{"formula": "reduced-density amorphous InGaZnO4 (ρ = 5.53 g cm⁻³)", "case": "In atom (bonded to 5 O at 2.09 to 2.24 Å), quenched, defect-free, sample ID 2", "xc": "r²SCAN", "remark": "such values missed their lab check, which had only other elements; a learned potential made the glass", "quadrupole coupling constant C_Q of ¹¹⁵In [MHz]": -211, "EFG asymmetry parameter η": 0.79}